First-principles data

According to r2SCAN molecular dynamics, the recoil ejection of MoO4 from the surface of monolayer of MoS2, then modified (S replaced by 2 O: 11.5 per nm²) (kick along the outward normal to the group MoO4 as a whole with ligands that it shared with its neighbours, which has 2 Mo-O and 3 O-Mo bonds to the surface and whose Mo lies 1.85 Å below the highest atom, 1.40 nm² cell at 0 K, one trajectory after a recoil of 24.06 eV, the departing fragment being the kicked atoms with any ligands that hung on them, less any that have broken away) has a total on-site magnetic moment of the departing fragment's atoms at 85.38 fs of 0.00 Bohr magnetons, a total on-site magnetic moment of the departing fragment's atoms at 101.88 fs of 0.00 Bohr magnetons, a total on-site magnetic moment of the departing fragment's atoms at 118.45 fs of 0.00 Bohr magnetons, a total on-site magnetic moment of the departing fragment's atoms at 141.22 fs of 0.00 Bohr magnetons, a total on-site magnetic moment of the departing fragment's atoms at 164.05 fs of 0.00 Bohr magnetons and a total on-site magnetic moment of the departing fragment's atoms at 173.51 fs of 0.00 Bohr magnetons.
At the r2SCAN molecular dynamics level, the recoil ejection of W from the surface of (110) surface of tungsten, initially bare, with 21.2 hydrogen atoms added per square nanometer (kick along the outward normal to the W atom, which has 10 W-W and 4 W-H bonds to the surface and lies 1.21 Å below the highest atom, 0.85 nm² cell at 0 K, one trajectory after a recoil of 10.82 eV, the departing fragment being the kicked atoms with any ligands that hung on them, less any that have broken away) shows a total on-site magnetic moment of the departing fragment's atoms at 216.29 fs of 1.89 Bohr magnetons, a total on-site magnetic moment of the departing fragment's atoms at 308.64 fs of 1.84 Bohr magnetons, a total on-site magnetic moment of the departing fragment's atoms at 387.36 fs of 1.86 Bohr magnetons and a total on-site magnetic moment of the departing fragment's atoms at 468.47 fs of 1.92 Bohr magnetons.
At the r2SCAN molecular dynamics level, the recoil ejection of HfF from the surface of initially bare monoclinic HfO2(-111), then modified (O replaced by 2 F: 3.1 per nm²) (kick along the outward normal to the group HfF as a whole with ligands that it shared with its neighbours, which has 4 Hf-O, 2 Hf-F and 1 F-Hf bonds to the surface and whose Hf lies 1.78 Å below the highest atom, 1.31 nm² cell at 0 K, one trajectory after a recoil of 16.55 eV, the departing fragment being the kicked atoms with any ligands that hung on them, less any that have broken away) (remark: may be off, as the trajectory didn't conserve energy well) shows a total on-site magnetic moment of the departing fragment's atoms at 150.43 fs of 0.00 Bohr magnetons, a total on-site magnetic moment of the departing fragment's atoms at 206.83 fs of 0.00 Bohr magnetons and a total on-site magnetic moment of the departing fragment's atoms at 281.67 fs of 0.00 Bohr magnetons.
At the r2SCAN molecular dynamics level, the recoil ejection of AlF from the surface of reconstructed amorphous Al2O3 with OH, plus 3.6 HF per nm² (one trajectory at a recoil energy of 24.94 eV, collective outward-normal kick to AlF including bridging ligands, 5 Al-O and 1 F-Al surface bonds, Al 3.63 Å below the highest atom, 1.11 nm² cell, 0 K, departing species defined as the kicked atoms and any ligands hanging on them, excluding any that split off) (remark: a learned potential made the glass) shows a total on-site magnetic moment of the departing fragment's atoms at 52.89 fs of 0.00 Bohr magnetons, a total on-site magnetic moment of the departing fragment's atoms at 68.97 fs of 0.09 Bohr magnetons, a total on-site magnetic moment of the departing fragment's atoms at 90.73 fs of 0.23 Bohr magnetons and a total on-site magnetic moment of the departing fragment's atoms at 127.37 fs of 0.25 Bohr magnetons.
According to r2SCAN molecular dynamics, the recoil ejection of MoH2 from the surface of (110) surface of molybdenum, initially bare, with 28.6 hydrogen atoms added per square nanometer (kick along the outward normal to the group MoH2 as a whole, which has 6 Mo-Mo and 5 Mo-H bonds to the surface and whose Mo lies 1.59 Å below the highest atom, 0.84 nm² cell at 0 K, one trajectory after a recoil of 6.639 eV, the departing fragment being the kicked atoms with any ligands that hung on them, less any that have broken away) has a total on-site magnetic moment of the departing fragment's atoms at 193.99 fs of 1.88 Bohr magnetons.